Simulation summary

At the r2SCAN+U level, Ac2NiO4 (I4/mmm, no. 139) shows a net spin moment of 0.00 μB per atom. According to r²SCAN, BaNdNpO6 (P-31c) has a formation enthalpy of -3.11 eV atom⁻¹.